Crystal  Symmetry  Method  Result
Sr<sub>2</sub>MgZn<sub>3</sub>Ge<sub>4</sub>  P-4m2, no. 115  r²SCAN  interband part of Im ε(ω) at a photon energy of 0.5 eV 18; interband part of Im ε(ω) at a photon energy of 0.75 eV 13; interband part of Im ε(ω) at a photon energy of 1 eV 9.7; interband part of Im ε(ω) at a photon energy of 1.25 eV 8.2; interband part of Im ε(ω) at a photon energy of 1.5 eV 7.6; interband part of Im ε(ω) at a photon energy of 2 eV 15
GaNb<sub>2</sub>S<sub>4</sub>  Imm2, no. 44  r²SCAN  volume per atom 21 Å3/atom